DFT results

Calculations on tetragonal Ca4MnO5 [P4/nmm, no. 129] with r2SCAN+U yield a ΔEf of -3.02 eV per atom. Calculations on triclinic SiBPO6 [P1, no. 1] with DFT-PBE yield a total magnetic moment per atom of 0.00 μ_B/atom.